cubic Mo in Im-3m, Mo-site Pd impurity at the screw dislocation (b = 1/2⟨111⟩), 1/2⟨111⟩ dislocation, line along ⟨111⟩, one defect every 8.1 Å along the dislocation / DFT-PBEsol / distance from Pd to its nearest atom (in the bulk): 2.75 Å / Löwdin charge of Pd (in the bulk): 0.27 e
cubic Rh in Fm-3m, Rh-site Pd impurity at the 60° dislocation (b = 1/2⟨110⟩), b = 1/2⟨110⟩, line direction ⟨110⟩, slip plane (111), defect spacing of 8.0 Å along the line / DFT-PBEsol / distance from Pd to its nearest atom (in the bulk): 2.69 Å / Löwdin charge of Pd (in the bulk): 0.25 e